Simulation summary

- InGaZnO₄ in non-crystalline form, reaction Ga-O + NH3 → Ga-NH2 + H-O of one molecule with one Ga-O bond, one site chosen for a low-lying TS, bond length 1.91 Å, attacked Ga neighbors: 5 O, leaving O neighbors: 2 Ga + 1 In, angles to the bond: 104°, 105°: PBE0-D3(BJ) on r2SCAN+rVV10 geometries (remark: not checked against measurements; a learned potential made the glass; other bonds change too; the search is unsure in glasses with a metal) ΔE(free molecule + empty glass → pre-reaction complex) -0.84 eV